Computed values

A two-dimensional structure of BiIn$_{2}$Sb$_{3}$Te$_{9}$ (Cm, monoclinic) (1L) was studied in rVV10, where its E$_{vac}$ − E$_{VBM}$ equals 5.22 eV.

Within HSE, the (010) surface plane of Ba$_{2}$PtAs$_{2}$ (C2/m, monoclinic) (4.3 Å thick) is found to have an E$_{vac}$ − E$_{VBM}$ of 2.77 eV.

Within r²SCAN, the (10$\bar{1}$0) surface plane of PtNi$_{3}$ (R$\bar{3}$m, rhombohedral) (6.8 Å thick) is found to have a net spin moment of 0.73 Bohr magnetons per atom.

Within rev-vdW-DF2, CaCuPtGe$_{2}$ (I$\bar{4}$m2, tetragonal) (remark: doubtful: it includes the strain energy of another functional's geometry) is found to have a formation energy per atom of -0.53 eV/atom.

Within GGA-PBEsol, the (010) surface of Ti3C2N (Immm) (8.5 Å film) is found to have a workfunction of 3.83 eV.

Within PET-OMAD-S (machine-learned potential), La$_{2}$Zn$_{4}$Ge$_{2}$CN (C2/m, monoclinic) is found to have a cell volume per atom of 16.8 A^3/atom.

CoNiTe4 (C2/m) was studied in GGA-PBEsol, where its shortest nearest-neighbor distance equals 2.513 angstrom.

Within optPBE-vdW, Pt2B (P63/mmc) is found to have a N(E) within ~0.4 eV of E$_{F}$ of 0.501 states/eV per atom.